First-principles data

With HSE06 on r2SCAN geometries, we obtain for an H atom (neighbours Ga at 1.71 Å (which has 4 O), In at 2.03 Å (5 O), In at 2.40 Å (5 O); nearest O at 2.49 and 2.50 Å) at interstitial H (charge -1; as H on metal; nearest metals Ga at 1.7 Å, In at 2.0 Å, In at 2.4 Å, In at 3.2 Å and Ga at 3.4 Å) in a-InGaZnO4 (low density, 4.75 g/cc) (remark: such values missed their lab check, which had only other elements; a learned potential made the glass; usually not the lowest form at this charge) a C_Q (e²qQ/h) of ²H of 0.046 MHz and a quadrupole asymmetry parameter η of 0.66.

Calculations on the gas-phase dissociation Rh(iPr-amd)(CO)2 → Rh(CO)2 + iPr-amd (iPr-amd: N,N'-diisopropylacetamidinato) with B2GP-PLYP-D3(BJ)//ωB97X-D3(BJ) (remark: not checked against measurements) yield a bond dissociation energy (BDE) at 0 K of 4.32 eV.

With rev-vdW-DF2, we obtain for CH3CCH on Co/Si-terminated CoSi2(110) (remark: this method missed its lab check on binding energies) a ΔG of adsorption at 200 °C and a pressure of 10 Pa, harmonic adsorbate model of -1.15 eV, a ΔG of adsorption at 300 °C and a pressure of 10 Pa, harmonic adsorbate model of -0.88 eV and a ΔG of adsorption at 400 °C and a pressure of 10 Pa, harmonic adsorbate model of -0.60 eV.

With PBEsol ΔSCF on r2SCAN+rVV10 geometries, we obtain for a C atom (in C5H13AlO; bonded to 3 H and C; one of 2 alike) of reacted AlMe2(OiPr) (inserted into a surface Si-Si bond) on silicon (100) surface in the 2×1 reconstruction with one hydrogen atom bonded to each dimer atom (adsorbed at a surface density of 0.85 × 10¹⁴ per cm²) (remark: not checked against measurements; other products may be lower) a shift in carbon 1s binding energy from that of carbon bonded to 3 H and one C in gaseous dimethylaluminium isopropoxide of -0.47 eV.

Calculations on a single Ti_Mo defect on a site 4.0 Å under the stepped (321) surface of Mo with RPBE on rescaled rev-vdW-DF2 geometries (remark: the same calculation in rev-vdW-DF2 missed its lab check on pure metals) yield a substitution energy E_sub (Ti on the Mo site, elemental solid reference states) of -0.79 eV.

Calculations on CH2CHC* on Si-terminated TaSi2(10-12) with rev-vdW-DF2 (remark: this method missed its lab check; the surface itself rearranges) yield a formation energy w.r.t. CH4(g) + H2(g) of 2.57 eV.

With r2SCAN-D4//ωB97X-D3(BJ), we obtain for ion-pair production in the gas phase (e + GaI3 → GaI2⁺ + I⁻ + e) (remark: not checked against measurements) a 0 K thermochemical limit for the reaction of 7.23 eV.

With r2SCAN+rVV10, we obtain for tBuOH adsorbed on α-cristobalite SiO2(101) with 4.9 single silanols per nm² (molecular adsorbate, areal density 0.61 nm⁻²) an energy cost of deforming the surface to its adsorbed geometry of 0.29 eV, an E_def(adsorbate) of 0.02 eV, an interaction energy of adsorbate and substrate frozen in their adsorbed geometries of -1.28 eV and a nonlocal vdW term of the adsorption energy of -0.21 eV.

With a collision-limit estimate on PBE0-D3(BJ), we obtain for the gas-phase reaction GaCl3(NHMe2) → GaCl3 + HNMe2 (remark: not checked against measurements) a common logarithm of an upper bound on the high-pressure-limit rate constant in s⁻¹ at 200 °C of 1.5, a common logarithm of an upper bound on the high-pressure-limit rate constant in s⁻¹ at 300 °C of 4.4 and a common logarithm of an upper bound on the high-pressure-limit rate constant in s⁻¹ at 400 °C of 6.5.

With optB88-vdW//rev-vdW-DF2, we obtain for SiClN(CH3)2(ads) → SiN(CH3)2(ads) + Cl(ads) on Ni-terminated δ-Ni2Si(100) (axes b < a < c) (remark: the same calculation in rev-vdW-DF2 missed its lab check) a forward activation barrier from the adsorbed reactant of 0.39 eV.

Calculations on decomposition of adsorbed Al(C2H5)Cl to adsorbed AlCl and adsorbed C2H5 on Al-terminated θ-CuAl2(001) with r2SCAN+rVV10//rev-vdW-DF2 (remark: this method puts whole depositions too far uphill) yield a surface reaction energy ΔE, each adsorbate in its own cell of 0.39 eV.

Calculations on SiH4 on hydroxyl-covered monoclinic ZrO2 (-111) with μ1-OH, bridging OH and H2O densities of 2.3, 2.3 and 2.3 nm⁻², respectively (molecular adsorbate, areal density 0.75 nm⁻²) with r2SCAN+rVV10 yield an energy cost of deforming the surface to its adsorbed geometry of 0.02 eV, an E_def(adsorbate) of 0.02 eV, an interaction energy of adsorbate and substrate frozen in their adsorbed geometries of -0.42 eV, a nonlocal vdW term of the adsorption energy of -0.21 eV, a zero-point vibrational energy difference upon adsorption of 0.05 eV and a maximum harmonic frequency of the adsorbate of 2291 cm-1.

Calculations on the etch step (*N)2(*NH)SiF + HF(g) → (*N)2SiF2···*NH2 (HF adding across the Si-N back bond (to *NH)) on β-Si3N4(0001) with 6.0 F and 6.0 NH per nm² (1.50 nm² cell) with transition-state theory on RPBE//r2SCAN+rVV10 (remark: r2SCAN+rVV10 missed its lab check on barriers) yield a log10 of the reaction rate per free site in s⁻¹ from the gas phase at 1 Torr and 25 °C of -22.8, a log10 of the reaction rate per free site in s⁻¹ from the gas phase at 1 Torr and 250 °C of -12.1 and a log10 of the reaction rate per free site in s⁻¹ from the gas phase at 1 Torr and 600 °C of -6.3.

Calculations on the reaction SiH2F* → SiH2* + F* on Ru(0001) with rev-vdW-DF2 (remark: this method missed its lab check) yield a forward activation barrier from the adsorbed reactant of 1.44 eV.

Calculations on the reaction [C4H10O3Si]H* + HfCp(NMe2)3 → [C4H10O3Si]Hf(C5H5)(NMe2)2* + HNMe2 (HfCp(NMe2)3 = (cyclopentadienyl)tris(dimethylamido)hafnium) at a full inhibitor layer of butyltrihydroxysilane (bound by Si(nBu)(OH)3 + OH* → SiC4H11O3* + H2O; 4.2 per nm²) on a-HfO2 (6.7 OH/nm²) (1.19 nm² surface unit cell, gas-phase pressure of 10 Pa) with transition-state theory on HSE06-D3(BJ)//r2SCAN+rVV10 (remark: not checked against measurements; from a constrained structure, not a true saddle; one patch of a glass that a learned potential made; the reference layer relaxed to a lower form; the separated products may be too high; with estimated vibrations) yield a log10(r_net / s⁻¹) per site at 150 °C, competing reactions neglected of -6.2, a log10(r_net / s⁻¹) per site at 250 °C, competing reactions neglected of -6.4 and a log10(r_net / s⁻¹) per site at 350 °C, competing reactions neglected of -6.5.

With r2SCAN-D4//ωB97X-D3(BJ), we obtain for O⁻ production by DEA to gas-phase GeO(OH) with Ge(OH) as the neutral fragment (remark: not checked against measurements) a 0 K thermochemical limit for the reaction of 2.85 eV.